Computed values

WMo₂ReS₈, free-standing 2D crystal, uniaxially strained by +2% along a shortest lattice vector, transverse dimensions unchanged; LDA; workfunction: 4.5 eV
GeSeTe, free-standing 2D crystal, lattice fixed to that of PtSeTe; r²SCAN (remark: doubtful: a control may not isolate what it is meant to, or may not be quite as described); workfunction: 5.4 eV